Computed values

When cubic Sc2RuNi(110) surface in Fm-3m (4.4 Å thick layer) is calculated with PET-OMat-S (machine-learned potential), the E_surf is 1.47 J/m^2.
We ran r²SCAN+D3(BJ) on orthorhombic Sc4CP2(010) surface in Pbam (5.2 Å thick layer) and found that its E_surf is 1.98 J/m^2.
When orthorhombic IrAlO4(100) surface in Cmmm (12.4 Å thick layer) is calculated with GGA-PBEsol, the E_surf is 2.44 J/m^2.
When hexagonal BaPdAs(11-20) surface in P-6m2 (10.8 Å thick layer) is calculated with PET-MAD-S 1.6 (machine-learned potential), the E_surf is 0.84 J/m^2.
We ran GGA-PBEsol on monoclinic Cr4Fe(001) surface in C2/m (9.5 Å thick layer) and found that its E_surf is 3.62 J/m^2.
We ran GGA-PBEsol on tetragonal MgSc2Ir(110) surface in P4/mmm (13.2 Å thick layer) and found that its E_surf is 1.18 J/m^2.
We ran HSE06 on tetragonal Y3Fe2B2N3(100) surface in I4/mmm (5.1 Å thick layer) (remark: doubtful: it includes the strain energy of another functional's geometry) and found that its E_surf is 2.15 J/m^2.
When cubic Rb2RuI6(111) surface in Fm-3m (19.1 Å thick layer) is calculated with HSE06 (remark: doubtful: it includes the strain energy of another functional's geometry), the E_surf is 0.02 J/m^2.
We ran TM on monoclinic HfO2(110) surface in P21/c (10.8 Å thick layer) (remark: doubtful: it includes the strain energy of another functional's geometry) and found that its E_surf is 1.66 J/m^2.
When tetragonal Ti2Al3(100) surface in I4/mmm (8.3 Å thick layer) is calculated with PET-OMAD-S (machine-learned potential), the E_surf is 1.67 J/m^2.
When hexagonal KYO2(11-20) surface in P63/mmc (8.6 Å thick layer) is calculated with HSE06, the E_surf is 1.09 J/m^2.
We ran GGA-PBEsol on B1 YSe(001) surface (14.2 Å thick layer) and found that its E_surf is 0.50 J/m^2.
When tetragonal Ca5Ag4Zn(110) surface in P4/mmm (10.3 Å thick layer) is calculated with SOGGA (remark: doubtful: it includes the strain energy of another functional's geometry), the E_surf is 0.72 J/m^2.
When monoclinic Ca3Zn2Ge4(010) surface in C2/m (6.3 Å thick layer) is calculated with r²SCAN+D3(BJ), the E_surf is 1.10 J/m^2.
We ran LDA on monoclinic CoCuAl(100) surface in P21/m (7.7 Å thick layer) (remark: doubtful: it includes the strain energy of another functional's geometry) and found that its E_surf is 2.27 J/m^2.
We ran LDA on cubic AuSb(110) surface in Fm-3m (4.0 Å thick layer) (remark: doubtful: it includes the strain energy of another functional's geometry) and found that its E_surf is 0.89 J/m^2.
When hexagonal CoNiCu2(11-20) surface in P-6m2 (6.2 Å thick layer) is calculated with EAM (force field), the E_surf is 1.90 J/m^2.
We ran vdW-DF-cx on the (110) surface of Rb4KI5 in I4/mmm (14.5 Å film) (remark: doubtful: it includes the strain energy of another functional's geometry) and found that its E_surf is 0.15 J/m^2.
We ran r²SCAN+D3(BJ) on tetragonal Y2ScIn2(100) surface in P4/mbm (3.9 Å thick layer) and found that its E_surf is 1.54 J/m^2.
We ran vdW-DF-cx on tetragonal RuPt8(110) surface in I4/mmm (5.9 Å thick layer) (remark: doubtful: it includes the strain energy of another functional's geometry) and found that its E_surf is 2.39 J/m^2.
We ran HSE06 on monoclinic Ga2Al3O8(100) surface in C2/m (4.5 Å thick layer) (remark: doubtful: it includes the strain energy of another functional's geometry) and found that its E_surf is 1.11 J/m^2.
We ran HSE06 on orthorhombic RuSn4(110) surface in Ccce (8.2 Å thick layer) (remark: doubtful: it includes the strain energy of another functional's geometry) and found that its E_surf is 0.83 J/m^2.
When the (100) surface of RuRh3 in I4/mmm (7.5 Å film) is calculated with HSE06 (remark: doubtful: it includes the strain energy of another functional's geometry), the E_surf is 2.97 J/m^2.
We ran GGA-PBEsol on the (11-20) surface of CaMgCu2P2 in P-3m1 (7.9 Å film) and found that its E_surf is 0.97 J/m^2.
When the (010) surface of Ba2Si in Pnma (7.9 Å film) is calculated with GGA-PBEsol, the E_surf is 0.55 J/m^2.
When monoclinic InGa2AsSb2(010) surface in Cm (8.6 Å thick layer) is calculated with PET-OMat-S (machine-learned potential), the E_surf is 0.39 J/m^2.
We ran LDA on tetragonal UCuSb2(100) surface in P4/nmm (4.3 Å thick layer) and found that its E_surf is 1.07 J/m^2.
When rhombohedral HgAsP(11-20) surface in R3m (10.2 Å thick layer) is calculated with GGA-PBEsol, the E_surf is 0.47 J/m^2.
We ran r²SCAN+SOC on FeB-type ZrSi(110) surface (5.0 Å thick layer) and found that its E_surf is 1.89 J/m^2.
We ran MACE-MPA-0 (machine-learned potential) on monoclinic LaCrOSe2(010) surface in C2/m (7.7 Å thick layer) and found that its E_surf is 0.74 J/m^2.
We ran MACE-MPA-0 (machine-learned potential) on rhombohedral Ag3Cu4(11-20) surface in R-3m (6.8 Å thick layer) and found that its E_surf is 0.94 J/m^2.
When the (110) surface of HfCrRuAl in F-43m (6.6 Å film) is calculated with AM05 (remark: doubtful: it includes the strain energy of another functional's geometry), the E_surf is 2.55 J/m^2.